At the PBEsol level, SrK2O2 (P-3m1, no. 164) shows a bulk modulus of 10 GPa.

At the r2SCAN level, TiRu4Nb3 (I4/mmm, no. 139) shows a bulk modulus of 243 GPa.